Calculated properties

Formula; Case; Functional; Remark; Areal density of contacts from the film's N to the electrode's Ti [per nm²]; Shortest length of contacts from the film's N to the electrode's Ti [Å]; Mean length of contacts from the film's N to the electrode's Ti [Å]; Areal density of contacts from the film's Al to the electrode's Ti [per nm²]; Shortest length of contacts from the film's Al to the electrode's Ti [Å]; Mean length of contacts from the film's Al to the electrode's Ti [Å]
wurtzite Al0.67Sc0.33N(0001) film sandwiched between Ti-terminated TiN(111) electrodes under short-circuit conditions; 8 cation planes thick, ordered alloy with zigzag chains of the rarer cation, rock-salt TiN strained to fit the film, abrupt single-domain model, with Ta in place of the metal of the electrode's first plane at its top interface, polarized toward the top interface, at the interface that the polarization points away from; r2SCAN+rVV10; "not checked against measurements; the electrode is strained by up to 5.6%"; 25.3; 2.22; 2.29; 14.5; 2.62; 2.86